formula & symmetry & system & method & remark & defect formation energy [eV] \\
\hline
monoclinic Al$_{3}$As$_{5}$In$_{5}$P$_{3}$ & Pm, monoclinic & neutral As antisite on the P site (As$_\text{P}$) (next to 4 In), 32-atom supercell, referenced to the pure elements & r2SCAN+D3(BJ)-ATM & - & 0.1 \\
GaAl7Sb8 & P1 & neutral Al vacancy (site 2 of 7), 48-atom cell, from the pure elements & AM05 & doubtful: it includes the strain energy of another functional's geometry & 2.5 \\
TiAl & P3m1 & neutral Al vacancy (site 2 of 5), 40-atom cell, Al-rich & PET-MAD-S 1.6 (machine-learned potential) & - & 1.4 \\
tetragonal GaPt$_{4}$Sn & P4/mmm, tetragonal & neutral Sn monovacancy (V$_\text{Sn}$), 24-atom supercell, referenced to the pure elements & HSE & doubtful: it includes the strain energy of another functional's geometry & 4.2 \\
HfCoSi & Pnma & neutral Co-on-Si antisite, 24-atom cell, from the pure elements & HSE & doubtful: it includes the strain energy of another functional's geometry & 3.2 \\
trigonal HfPdSi & P31m, trigonal & neutral Pd antisite on the Si site (Pd$_\text{Si}$) (next to 3 Hf and 6 Pd), 27-atom supercell, referenced to the pure elements & r2SCAN+rVV10+SOC & - & 1.0 \\
orthorhombic MoS$_{6}$Se$_{2}$Ta$_{3}$ & Imm2, orthorhombic & neutral Ta monovacancy (V$_\text{Ta}$) (next to 4 S and 2 Se), 24-atom supercell, referenced to the pure elements & r2SCAN+D3(BJ) & - & 6.4 \\
ZrIrIn5 & P4/mmm & neutral Zr-on-In antisite (12-fold site), 28-atom cell, from the pure elements & GGA-PBEsol & - & -0.4 \\